| crystal | symmetry | case | theory | d_Cu–Si (4 nearest Si) [angstrom] | radial force constant k_r between Cu and each of its 4 nearest Si neighbours [eV/Å²] |
|---|---|---|---|---|---|
| 3C-SiC | F-43m | Cu_C defect, uncharged, 3 unpaired e⁻ | r2SCAN | 2.12 | 12.5 |